- CuAu-type CuInS2, uniaxially strained by -0.5% along [110]: r²SCAN0 calculated minimum direct band gap 2.132 eV, median optical excitation energy 7.119 eV; vs measured: unstrained CuInS2 (chalcopyrite, I-42d): band gap 1.5 eV (298 K)
- HfO4Si in No. 115: MS2 calculated minimum direct band gap 2.995 eV
- Hf4S9SeSn in No. 156, at p = 4 GPa: r²SCAN+D3(BJ) calculated minimum direct band gap 1.683 eV
- Ag2Cd2LaSb4Sc in No. 156: HSE06 hybrid DFT calculated minimum direct band gap 0.920 eV